| compound | space group | system | theory | remark | result |
|---|---|---|---|---|---|
| Mg2Cd6S3Se5 | Cm | +2% (001) biaxial strain | MACE-MPA-0 (machine-learned potential) | - | E_strained − E_unstrained 4.154 meV atom⁻¹; mean in-plane normal stress in the tension-positive convention 1.183 GPa |
| InGaAlSb3 | P3m1 | - | DFT (r2SCAN) | - | calculated bandgap 0.22 eV |
| Ti2CTe2 | I4/mmm | - | rVV10 | - | electronic density of states near the Fermi level (within about 0.2 eV) 0.929 states/eV per atom; Hill-averaged shear modulus GH 26.56 GPa; VRH-averaged elastic modulus E 66.94 GPa; elastic stiffness c11 173.0 GPa; elastic stiffness c12 46.35 GPa; elastic stiffness c13 16.55 GPa |
| Cs2Rb4Fe2O5 | C2/m | - | DFT (r2SCAN) | - | largest local magnetic moment (spin contribution) 3.470 μ_B |
| hafnium diselenide | P63/mmc | - | PET-MAD-S 1.6 (machine-learned potential) | doubtful: it includes the strain energy of another functional's geometry | energy relative to the 1T phase 203.9 meV atom⁻¹ |
| Mo5Ge3 | I4/mcm | +1.6% (001) biaxial strain | revPBE | doubtful: it includes the strain energy of another functional's geometry | E_strained − E_unstrained 6.430 meV atom⁻¹ |
| Hf3Zr3TiN7 | I4mm | - | PET-MAD-S 1.6 (machine-learned potential) | - | elastic stiffness c44 95.66 GPa; Voigt-Reuss-Hill Poisson ratio ν_VRH 0.252; speed of sound (longitudinal, polycrystalline) 6.402 km s⁻¹; vt (polycrystal) 3.686 km s⁻¹; Debye temperature from elastic constants 538.0 K |
| Ta3N5 | Imm2 | -1.5% biaxial strain in the (001) plane | DFT (r2SCAN) | - | calculated minimum direct band gap 1.786 eV |
| HfSi5C6 | P3m1 | - | DFT-PBEsol | - | volume per atom 11.2 Å^3/atom |
| HfZr2SiO8 | P-4m2 | - | SevenNet-0 (machine-learned potential) | without LO-TO splitting | maximum zone-center phonon frequency (no LO-TO splitting) 710 cm⁻¹ |
| Hf3TiAl2C2 | P3m1 | -1.5% (10-10) biaxial strain | vdW-DF-C09 | - | electronic density of states near the Fermi level (within about 0.2 eV) 0.321 states/eV per atom |
| HfZrNb2O8 | Pmm2 | +0.75% biaxial strain in the (001) plane | DFT-PBE | - | calculated bandgap 0.00 eV |